Computed values

compound	symmetry	method	result
monoclinic PtCu2Er2Ba3O10	C2/m	r²SCAN+U	maximum atomic-sphere spin moment excluding 4f moments 0.63 Bohr magnetons
orthorhombic barium neodymium iron oxide (BaNdFe2O5)	Pmma	r²SCAN+U	maximum atomic-sphere spin moment excluding 4f moments 3.72 Bohr magnetons; energy change from the most favourable altermagnetic order to the most favourable competing order -96 meV per magnetic atom
hexagonal thulium manganese phosphide (Tm2Mn12P7)	P-6	r2SCAN	maximum atomic-sphere spin moment excluding 4f moments 3.70 Bohr magnetons
rhombohedral Er6CsCI12	R-3	r²SCAN+rVV10	maximum atomic-sphere spin moment excluding 4f moments 0.19 Bohr magnetons
tetragonal terbium cobalt carbide (TbCoC)	P42/mmc	r2SCAN	maximum atomic-sphere spin moment excluding 4f moments 1.34 Bohr magnetons; energy change from the most favourable altermagnetic order to the most favourable competing order -140 meV per magnetic atom
hexagonal holmium manganese phosphide (Ho2Mn12P7)	P-6	r2SCAN	maximum atomic-sphere spin moment excluding 4f moments 3.72 Bohr magnetons
orthorhombic holmium chromium germanide (HoCr6Ge6)	Amm2	r2SCAN	maximum atomic-sphere spin moment excluding 4f moments 2.80 Bohr magnetons
tetragonal erbium chromium silicide (ErCr2Si2)	I4/mmm	r2SCAN	maximum atomic-sphere spin moment excluding 4f moments 2.81 Bohr magnetons
ThCr2Si2-type Co2SmP2	-	r2SCAN	maximum atomic-sphere spin moment excluding 4f moments 0.90 Bohr magnetons
monoclinic Fe2Tb2Si2C	C2/m	r2SCAN	maximum atomic-sphere spin moment excluding 4f moments 1.48 Bohr magnetons
tetragonal barium holmium copper oxide (Ba2HoCu3O6)	P4/mmm	r²SCAN+U	maximum atomic-sphere spin moment excluding 4f moments 0.59 Bohr magnetons
Pr2Ir2O7	Fd-3m	r2SCAN	maximum atomic-sphere spin moment excluding 4f moments 0.36 Bohr magnetons; energy change from the most favourable altermagnetic order to the most favourable competing order -12 meV per magnetic atom
tetragonal Tb-Fe-Ga compound Tb2FeGa8	P4/mmm	r2SCAN	maximum atomic-sphere spin moment excluding 4f moments 2.05 Bohr magnetons
cubic barium neodymium ruthenium oxide (Ba2NdRuO6)	Fm-3m	r2SCAN	maximum atomic-sphere spin moment excluding 4f moments 1.59 Bohr magnetons
double perovskite OsPr2LiO6	-	r2SCAN	maximum atomic-sphere spin moment excluding 4f moments 1.34 Bohr magnetons; energy change from the most favourable altermagnetic order to the most favourable competing order -1.8 meV per magnetic atom
rhombohedral NdFe3B4O12	R32	r²SCAN+U	maximum atomic-sphere spin moment excluding 4f moments 4.03 Bohr magnetons
orthorhombic terbium manganese germanide (TbMnGe)	Pnma	r2SCAN	maximum atomic-sphere spin moment excluding 4f moments 3.85 Bohr magnetons; energy change from the most favourable altermagnetic order to the most favourable competing order -36 meV per magnetic atom
HoCoC	P42/mmc	r2SCAN	maximum atomic-sphere spin moment excluding 4f moments 1.32 Bohr magnetons; energy change from the most favourable altermagnetic order to the most favourable competing order -137 meV per magnetic atom
orthorhombic praseodymium iron silicide (PrFeSi2)	Cmcm	r2SCAN	maximum atomic-sphere spin moment excluding 4f moments 2.25 Bohr magnetons
tetragonal barium samarium copper oxide (Ba2SmCu3O6)	P4/mmm	r²SCAN+U	maximum atomic-sphere spin moment excluding 4f moments 0.59 Bohr magnetons
orthorhombic barium holmium iron oxide (BaHoFe2O5)	Pmma	r²SCAN+U	maximum atomic-sphere spin moment excluding 4f moments 3.73 Bohr magnetons
NdMnSbO	P4/nmm	r2SCAN	maximum atomic-sphere spin moment excluding 4f moments 4.04 Bohr magnetons
orthorhombic terbium manganese boride (TbMnB4)	Pbam	r2SCAN	maximum atomic-sphere spin moment excluding 4f moments 2.25 Bohr magnetons; energy change from the most favourable altermagnetic order to the most favourable competing order -1.1 meV per magnetic atom
hexagonal praseodymium nickel boride (Pr3Ni13B2)	P6/mmm	r2SCAN	maximum atomic-sphere spin moment excluding 4f moments 0.49 Bohr magnetons
tetragonal Cu3HoPb2Sr2O8	P4/mmm	r²SCAN+U	maximum atomic-sphere spin moment excluding 4f moments 0.59 Bohr magnetons
ErCoGa	Pnma	r2SCAN	maximum atomic-sphere spin moment excluding 4f moments 1.38 Bohr magnetons; average spin splitting in the highest 1 eV of occupied states 0.043 eV; mean spin-splitting energy over the first 1 eV of the unoccupied bands 0.062 eV; largest transport spin polarization 15 %; energy change from the most favourable altermagnetic order to the most favourable competing order 19 meV per magnetic atom
HoIr	Pm-3m	r2SCAN	maximum atomic-sphere spin moment excluding 4f moments 0.19 Bohr magnetons